Computed values

When the initial uptake of tetrakis(dimethylamido)hafnium after the inhibitor butanal (100 Pa; a full layer wherever it stays) on bare W(110) versus AlN(0001), with NH2 on three in four of the top Al atoms and NH3 on the rest (precursor at 10 Pa) is calculated with transition-state theory on optB88-vdW//r2SCAN+rVV10 (no better than guessing on published processes) (remark: r2SCAN+rVV10 missed its lab check on sticking probabilities; first steps on ideal surfaces, not a film's selectivity; this approach missed its lab check on selectivity; uptake on AlN is rough; uptake on W(110) may be too high), the log10 of the uptake rate ratio of W(110) to AlN at 150 °C is -9.0, the log10 of the uptake rate ratio of W(110) to AlN at 250 °C is -7.8 and the log10 of the uptake rate ratio of W(110) to AlN at 350 °C is -6.9.